Calculated properties

an optimally tuned hybrid with spin-orbit coupling run on Mg2In4SeS7 in Cm finished: calculated band gap = 2.11 eV
r²SCAN run on WRu2Os in No. 40 finished: net moment = 0.00 μB/atom
r²SCAN+rVV10 run on LiZnIn7Te8 in No. 160 finished: volume = 33.5 Å³/atom
r²SCAN run on Lu4ScN5 in No. 87 finished: net moment = 0.00 μB/atom